First-principles data

Q: What does PBE give for Ca-site Lu in Ca₂SiCO₆ (space group R32, #155) (1 out of 8) (remark: doubtful)?
A: The net spin moment of the cell is 0.096 μB and the largest spin moment on one atom is 0.002 μB.